DFT results

With rVV10, we obtain for N₃Cl [Cmc2₁] a min. optical phonon freq. at Γ (imag. as negative) of 67.15 cm-1.
Calculations on MgCd₃S₄ [P4̄3m] with DFT-HSE06 yield a calculated bandgap of 2.66 eV.
Calculations on TaNb2Au6Pb3 [Cmmm] with DFT-r2SCAN yield an electronic density of states near the Fermi level (within about 0.4 eV) of 0.572 states/eV per atom.
Calculations on Pt2CuAl6 [P-3m1] with DFT-PBEsol yield an electronic density of states near the Fermi level (within about 0.2 eV) of 0.341 states/eV per atom.